With r2SCAN+rVV10, we obtain for CuLu₂CsTeSe₃ in Cmcm a shear modulus of 30 GPa and a Young's modulus of 74 GPa.